Calculated properties

We ran r2SCAN+rVV10 on amorphous Sn56Ga32Al12 oxide (remark: a learned potential made the glass) and found that its density is 5.896 g/cm³, its Young's modulus is 124 GPa, its mean coordination of the cations is 5.34, its mean bond length is 1.995 Å and its formation energy is -1.96 eV/atom.
We ran r2SCAN+rVV10 on amorphous Al0.75Mg0.19La0.06Ox (remark: a learned potential made the glass) and found that its density is 3.386 g/cm³, its Young's modulus is 143 GPa, its mean coordination of the cations is 4.73, its mean bond length is 1.912 Å and its formation energy is -3.22 eV/atom.
When amorphous Al0.71Ti0.29Ox is calculated with r2SCAN+rVV10 (remark: a learned potential made the glass), the density is 3.459 g/cm³, the Young's modulus is 157 GPa, the mean coordination of the cations is 5.00, the mean bond length is 1.862 Å and the formation energy is -3.25 eV/atom.
When amorphous tin zinc indium oxide (Zn/(Sn+Zn+In) = 0.36, In/(Sn+Zn+In) = 0.24) is calculated with r2SCAN+rVV10 (remark: a learned potential made the glass), the density is 6.449 g/cm³, the Young's modulus is 113 GPa, the mean coordination of the cations is 5.35, the mean bond length is 2.075 Å and the formation energy is -1.71 eV/atom.
We ran r2SCAN+rVV10 on amorphous Te0.69Sb0.19Ge0.12 (remark: a learned potential made the glass) and found that its density is 5.693 g/cm³, its Young's modulus is 20.2 GPa, its mean coordination is 2.59, its mean bond length is 2.805 Å and its formation energy is 0.0301 eV/atom.
When amorphous Al0.4Zr0.38Hf0.22Ox is calculated with r2SCAN+rVV10 (remark: a learned potential made the glass), the density is 5.664 g/cm³, the Young's modulus is 148 GPa, the mean coordination of the cations is 5.75, the mean bond length is 2.022 Å and the formation energy is -3.51 eV/atom.
We ran a learned potential on amorphous Al0.55La0.31Si0.14Ox and found that its density is 4.094 g/cm³, its number density is 72.86 atoms/nm³ and its mean coordination of the cations is 5.109.
When amorphous Ti0.68La0.18Nb0.14Ox is calculated with r2SCAN+rVV10 (remark: a learned potential made the glass), the density is 4.616 g/cm³, the Young's modulus is 106 GPa, the mean coordination of the cations is 6.07, the mean bond length is 2.085 Å and the formation energy is -3.35 eV/atom.
We ran r²SCAN on amorphous Fe0.74P0.19C0.07 (remark: a learned potential made the glass) and found that its density is 6.957 g/cm³, its mean coordination is 11.7, its mean bond length is 2.519 Å and its formation energy is -0.0245 eV/atom.
When amorphous silicon tantalum oxynitride (Si0.79Ta0.21O1.505N0.4) is calculated with a learned potential, the density is 3.550 g/cm³, the number density is 69.08 atoms/nm³ and the mean coordination of the cations is 4.199.
When amorphous Te0.5Ge0.33Se0.17 is calculated with r2SCAN+rVV10 (remark: a learned potential made the glass), the density is 5.121 g/cm³, the Young's modulus is 21.0 GPa, the mean coordination is 2.69, the mean bond length is 2.590 Å and the formation energy is -0.00920 eV/atom.
When amorphous Ge26Si18Se37Te19 is calculated with r2SCAN+rVV10 (remark: a learned potential made the glass), the density is 4.274 g/cm³, the Young's modulus is 21.7 GPa, the mean coordination is 2.88, the mean bond length is 2.471 Å and the formation energy is -0.158 eV/atom.
We ran r2SCAN+rVV10 on amorphous Al0.41Sr0.32Si0.27Ox (remark: a learned potential made the glass) and found that its density is 3.333 g/cm³, its Young's modulus is 79.3 GPa, its mean coordination of the cations is 5.01, its mean bond length is 2.108 Å and its formation energy is -3.22 eV/atom.
We ran r2SCAN+rVV10 on amorphous B0.62Al0.33Zr0.05Ox (remark: a learned potential made the glass) and found that its density is 2.452 g/cm³, its Young's modulus is 62.6 GPa, its mean coordination of the cations is 3.73, its mean bond length is 1.617 Å and its formation energy is -2.79 eV/atom.
We ran r2SCAN+rVV10 on amorphous Zr54Hf38Lu8 oxide (remark: a learned potential made the glass) and found that its density is 7.360 g/cm³, its Young's modulus is 148 GPa, its mean coordination of the cations is 6.50, its mean bond length is 2.134 Å and its formation energy is -3.70 eV/atom.
We ran r2SCAN+rVV10 on amorphous hafnium lanthanum silicon oxynitride (Hf0.5La0.39Si0.11O1.475N0.22) (remark: a learned potential made the glass) and found that its density is 7.472 g/cm³, its Young's modulus is 109 GPa, its mean coordination of the cations is 6.19, its mean bond length is 2.255 Å and its formation energy is -3.39 eV/atom.
When amorphous Al0.74Si0.26Ox is calculated with r2SCAN+rVV10 (remark: a learned potential made the glass), the density is 2.899 g/cm³, the Young's modulus is 126 GPa, the mean coordination of the cations is 4.44, the mean bond length is 1.771 Å and the formation energy is -3.12 eV/atom.
We ran r²SCAN on amorphous Co0.6P0.2Zr0.15B0.05 (remark: a learned potential made the glass) and found that its density is 7.550 g/cm³, its mean coordination is 11.4, its mean bond length is 2.561 Å and its formation energy is -0.357 eV/atom.
When amorphous Zn0.74Al0.18Sn0.08Ox is calculated with r2SCAN+rVV10 (remark: a learned potential made the glass), the density is 5.071 g/cm³, the Young's modulus is 97.6 GPa, the mean coordination of the cations is 4.34, the mean bond length is 1.960 Å and the formation energy is -1.89 eV/atom.
When amorphous Sn0.66Al0.21Si0.13Ox is calculated with r2SCAN+rVV10 (remark: a learned potential made the glass), the density is 5.609 g/cm³, the Young's modulus is 127 GPa, the mean coordination of the cations is 5.48, the mean bond length is 1.982 Å and the formation energy is -2.14 eV/atom.
When amorphous Co0.68B0.22C0.1 is calculated with r²SCAN (remark: a learned potential made the glass), the density is 8.015 g/cm³, the mean coordination is 11.3, the mean bond length is 2.327 Å and the formation energy is 0.107 eV/atom.
We ran r2SCAN+rVV10 on amorphous Bi0.53W0.38Ti0.09Ox (remark: a learned potential made the glass) and found that its density is 7.226 g/cm³, its Young's modulus is 41.6 GPa, its mean coordination of the cations is 5.43, its mean bond length is 2.123 Å and its formation energy is -1.98 eV/atom.
We ran r2SCAN+rVV10 on amorphous Bi0.58Ta0.19Hf0.18Ti0.05Ox (remark: a learned potential made the glass) and found that its density is 8.589 g/cm³, its Young's modulus is 73.7 GPa, its mean coordination of the cations is 5.63, its mean bond length is 2.189 Å and its formation energy is -2.32 eV/atom.
We ran r2SCAN+rVV10 on amorphous Hf0.27Ta0.27Zr0.24La0.22Ox (remark: a learned potential made the glass) and found that its density is 7.416 g/cm³, its Young's modulus is 119 GPa, its mean coordination of the cations is 6.51, its mean bond length is 2.182 Å and its formation energy is -3.55 eV/atom.